Computed values

CsCl-type CsI [Pm-3m] by DFT-PBEsol -> magnetic moment 0.0 μB/atom